Simulation summary

Compound & Symmetry & System & Functional & Remark & Result & expt. \\
\hline
hexagonal Hf$_2$GeN & No. 194 & biaxially strained by +2.4% in the (0001) plane & SevenNet-l3i5 (machine-learned potential) & - & lowest optical phonon at the zone centre (negative if imaginary) 51.89 cm⁻¹ & - \\
GeP2 & Pa-3 & - & r2SCAN & - & lowest optical phonon at the zone centre (negative if imaginary) 95.30 cm⁻¹ & - \\
tetragonal ZnFeSe$_2$ & No. 115 & - & LDA & not the ground state & lowest optical phonon at the zone centre (negative if imaginary) 107.5 cm⁻¹ & - \\
orthorhombic TiTaNb$_2$ & No. 47 & - & PBEsol & - & lowest optical phonon at the zone centre (negative if imaginary) 85.15 cm⁻¹; electron-phonon coupling constant λ 1.634; electrons' mean free path at 300 K 1.590 nm & - \\
BaMoPO6 & No. 149 & - & r2SCAN & not the ground state & lowest optical phonon at the zone centre (negative if imaginary) 94.37 cm⁻¹ & - \\
rhombohedral AlB$_4$N$_5$ & No. 160 & - & PET-OMAD-S (machine-learned potential) & - & lowest optical phonon at the zone centre (negative if imaginary) 167.9 cm⁻¹; mean lattice thermal conductivity at 300 K 165.3 W/(m K); lattice thermal conductivity across the c axis at 300 K 218.4 W/(m K); mean lattice thermal conductivity at 300 K with a single isotope of each element 196.5 W/(m K) & - \\
monoclinic Ba$_2$SrPbTe$_4$ & No. 10 & - & PBEsol & - & lowest optical phonon at the zone centre (negative if imaginary) 35.83 cm⁻¹; mean electronic relative permittivity 7.998; long-wavelength refractive index (mean over directions) 2.828 & - \\
Sb4Se3 & R-3m & -1% uniaxial strain along [1-100] & rev-vdW-DF2 & - & lowest optical phonon at the zone centre (negative if imaginary) 31.72 cm⁻¹ & - \\
orthorhombic BaO$_2$ (barium peroxide) & No. 63 & -2.4% axial strain in the [010] direction & GAM & - & lowest optical phonon at the zone centre (negative if imaginary) 90.78 cm⁻¹; mean electronic relative permittivity 3.027; long-wavelength refractive index (mean over directions) 1.740 & unstrained BaO2 (I4/mmm): refractive index = 1.85 (at 589 nm, greatest principal value) \\
orthorhombic SnO$_2$ (tin dioxide) & No. 62 & in the TiO$_2$ lattice & r2SCAN & - & lowest optical phonon at the zone centre (negative if imaginary) 82.03 cm⁻¹; mean electronic relative permittivity 3.791; long-wavelength refractive index (mean over directions) 1.947 & unstrained SnO2 (rutile, P42/mnm): electronic permittivity = 4 (directional average); unstrained SnO2 (tetragonal, P42/mnm): refractive index = 1.997 (293 K) \\
trigonal V$_2$TiSiC$_4$ & No. 156 & +2.25% axial strain in the [0001] direction & r2SCAN & - & lowest optical phonon at the zone centre (negative if imaginary) 98.96 cm⁻¹ & - \\
SnH4 & C2/c & at 3 GPa & PET-OMat-S+D3(BJ) (machine-learned potential) & - & lowest optical phonon at the zone centre (negative if imaginary) 61.80 cm⁻¹ & - \\
fergusonite yttrium niobate & No. 15 & - & PBEsol & - & lowest optical phonon at the zone centre (negative if imaginary) 134.9 cm⁻¹; mean lattice thermal conductivity at 300 K 5.229 W/(m K); mean lattice thermal conductivity at 300 K with a single isotope of each element 5.230 W/(m K) & - \\
CsKMgSe2 & I-4m2 & - & PBEsol & - & lowest optical phonon at the zone centre (negative if imaginary) 13.20 cm⁻¹; mean electronic relative permittivity 4.533; onset of strong absorption (10 per μm) 2.703 eV; reflectance at 589 nm 19.47 %; refractive index at 589 nm 2.571; extinction coefficient at 589 nm 0.137 & - \\
hexagonal NaAcSbH & No. 187 & +2% axial strain in the [0001] direction & PBEsol & - & lowest optical phonon at the zone centre (negative if imaginary) 60.52 cm⁻¹ & - \\
tetragonal LaCuAlSi$_2$ & No. 119 & - & PBEsol & - & lowest optical phonon at the zone centre (negative if imaginary) 87.19 cm⁻¹; resistivity from phonons at 300 K (in the basal plane) 30.18 μΩ cm; resistivity from phonons at 300 K (along c) 12.82 μΩ cm; electron-phonon coupling constant λ 0.417; electrons' mean free path at 300 K 7.012 nm & - \\